gas-phase dissociation Mo(NtBu)F⁺ → MoF + NtBu⁺ (rearranged) | ωB97M-V//ωB97X-D3(BJ) (remark: not checked against measurements) | dissociation energy at 0 K 3.21 eV
H-terminated Si0.5Ge0.5(100)-(2×1) (one H per dimer atom), surface Si atom (bonded to H, Si and Ge, and to Si of the adsorbate; 0.1 Å above the adsorbate-free surface's top heavy atom) beside reacted SiH2 (inserted into a surface Ge-Si bond), coverage 0.82 per nm² | r2SCAN ΔSCF on r2SCAN+rVV10 geometries (remark: its lab check passed, but had no case like this; one random arrangement of the alloy; other products may be lower) | core-level Si 2p3/2 binding energy (from the vacuum level of the adsorbate-free surface, calibrated to one measured line) 104.14 eV | core-level Si 2p3/2 binding-energy shift (relative to the substrate's own line) 0.19 eV | initial-state part of the Si 2p3/2 shift (relative to the substrate's own line) -0.19 eV | final-state (screening) part of the Si 2p3/2 shift (relative to the substrate's own line) 0.38 eV